Simulation summary

When a (100)-oriented surface of tetragonal HfThSi₂O₈ (No. 119) (slab thickness = 6.9 Å) is calculated with hybrid DFT (HSE06), the calculated band gap is 5.6 eV.